First-principles data

Mn3FeIr4 (Pmmm) was studied in r²SCAN, where its electronic DOS at the Fermi energy equals 0.66 per eV per atom.
Within r²SCAN, BaMgGaSn2 intermetallic (I-4m2) is found to have an electronic DOS at the Fermi energy of 0.50 per eV per atom.
the zirconium aluminum antimonide Zr5AlSb2 (I4/mcm) was studied in r²SCAN, where its electronic DOS at the Fermi energy equals 0.53 per eV per atom.
HfTi2Au6 intermetallic (C2/m) was studied in r²SCAN, where its electronic DOS at the Fermi energy equals 0.62 per eV per atom.